With PET-OMAD-S (machine-learned potential), we obtain for the (11-20) dilead trioxide surface [R-3] (11.5 Å thick film) a surface energy per unit area of 0.60 J/m².